First-principles data

Q: What does HSE06 on r²SCAN+rVV10 geometries give for a vacuum-separated HfO2 (011) slab containing 8 cation planes and constructed from the non-centrosymmetric orthorhombic structure (space group Pca2_1) (polar c axis, 1 O replaced by N on the positive surface and as many H⁺ adsorbed on the negative surface per 37 Å² cell) (remark: not checked against measurements)?
A: The surface energy σ (mean of both faces, relative to the crystal and free NH3 and H2O at 0 K) is 1.79 J/m2, the total energy referenced to the monoclinic (P21/c) bulk crystal and isolated NH3 and H2O at T = 0 K is 592.5 meV per cation and the energy of the parent bulk crystal relative to the bulk monoclinic (P21/c) phase is 72.4 meV per cation.

Q: What does r²SCAN on r²SCAN+rVV10 geometries give for a substrate-free ZrO2 film 6 cation layers thick, cut parallel to the (100) plane of the antipolar Pbca crystal (uncapped and unpassivated, modeled in a 1×2 cell, hkl referred to a 10.1 × 5.3 × 5.1 Å unit cell) (remark: not checked against measurements)?
A: The surface energy σ (mean of both faces) is 1.88 J/m2, the energy measured from that of the bulk P21/c monoclinic structure is 562.6 meV per cation, the energy of the parent bulk crystal relative to the bulk monoclinic (P21/c) phase is 39.8 meV per cation and the absolute vacuum-level difference between the two surfaces is 0.00 eV.

Task: estimate the one-shot HSE06 on r²SCAN+rVV10 orbitals and geometries result for a substrate-free Hf0.5Zr0.5O2 film 8 cation layers thick, cut parallel to the (010) plane of the antipolar Pbca crystal (indices defined for lattice constants 10.0, 5.2, 5.1 Å, hafnium and zirconium occupying alternate planes, nothing adsorbed) (remark: not checked against measurements).
Answer: surface energy σ (mean of both faces) 1.66 J/m2, energy measured from that of the bulk P21/c monoclinic structure 382.9 meV per cation and energy of the parent bulk crystal relative to the bulk monoclinic (P21/c) phase 54.8 meV per cation